MACE-MPA-0 (machine-learned potential) predicts that Ti₂AlN₃ (space group P6₃mc) (remark: without LO-TO splitting) has a highest phonon wavenumber at q = 0 (without LO–TO splitting) of 572 1/cm.